Within optB88-vdW//rev-vdW-DF2, the reaction Ru(cyclo[CCHCHCHCH])(C2H5)(CO)2* → Ru(C2H5)(CO)2* + cyclo[CCHCHCHCH]* on Ru(10-11) (remark: this method puts whole depositions too far uphill; a ligand is bound by another atom than usual; an adsorbate's ring lies on the surface, and has nearly left its metal) is found to have a reaction energy at infinite separation of the adsorbed species of 0.13 eV.
Within rev-vdW-DF2, the surface reaction HCOOH_ads → COOH_ads + H_ads on Mo(321) with 1.2 × 10¹⁴ cm⁻² of preadsorbed C<sub>6</sub>H<sub>6</sub> (1.67 nm² cell) (remark: not checked against measurements) is found to have a reaction energy at infinite separation of the adsorbed species of -0.61 eV.